Simulation summary

hafnium aluminum boride (HfAl3B8) (space group P6/mmm)
functional: PBEsol
bulk modulus: 210 GPa

AlNbC2 (space group R-3m)
functional: PBEsol
formation energy: -0.09 eV/atom